crystal & system & functional & remark & W–H bond length [angstrom] & lower end of the W–W bond-length range [angstrom] & upper end of the W–W bond-length range [angstrom] & interatomic distance of the W-C bond (substrate to adsorbate) [angstrom] \\
\hline
bare W(110) & surface W atom (bonded to H and 10 W, and to C of the adsorbate; level with the adsorbate-free surface's top heavy atom; one of 2 alike) beside the adsorbed product of the step AlMe2(OiPr) → AlMe(OiPr)* + Me*, coverage 0.88 per nm² & r2SCAN+rVV10 & the product may have lower forms & 2.21 & 2.68 & 3.16 & 2.42 \\